Computed values

When NiCo2Te4 (Fd-3m, no. 227) is calculated with r²SCAN, the formation energy from the elements is -0.19 eV atom⁻¹.